Calculated properties

DFT-PBEsol run on ordered Zr₀.₅Ti₀.₅ in #164, (2+2) SL finished: product of resistivity and electron mean free path along the c direction = 20.68 10⁻¹⁶ Ω m²
DFT-PBE run on AlAg in P4/nmm, 2 + 2 superlattice finished: product of resistivity and electron mean free path along the c direction = 12.61 10⁻¹⁶ Ω m²
DFT-PBEsol run on LiAg in R-3m, 2 + 2 superlattice finished: product of resistivity and electron mean free path along the c direction = 17.85 10⁻¹⁶ Ω m²
DFT-PBE run on ordered Hf₀.₅Zr₀.₅ in #164, (2+2) SL finished: product of resistivity and electron mean free path along the c direction = 13.94 10⁻¹⁶ Ω m²
DFT-PBEsol run on hcp Co in #194 finished: product of resistivity and electron mean free path along the c direction = 4.703 10⁻¹⁶ Ω m²
WC run on TcNi in #123, (1+1) SL finished: product of resistivity and electron mean free path along the c direction = 4.958 10⁻¹⁶ Ω m²
r2SCAN+rVV10 run on AgAu in #123, (1+1) SL finished: product of resistivity and electron mean free path along the c direction = 10.18 10⁻¹⁶ Ω m²
BLYP run on CuIr in P4/mmm, 1 + 1 superlattice finished: product of resistivity and electron mean free path along the c direction = 5.828 10⁻¹⁶ Ω m²
DFT-PBEsol run on TiAl in #164, (2+2) SL finished: product of resistivity and electron mean free path along the c direction = 29.09 10⁻¹⁶ Ω m²
DFT-r2SCAN run on hcp Os finished: product of resistivity and electron mean free path along the c direction = 4.344 10⁻¹⁶ Ω m²
vdW-DF run on IrPd in P4/mmm, 1 + 1 superlattice finished: product of resistivity and electron mean free path along the c direction = 5.169 10⁻¹⁶ Ω m²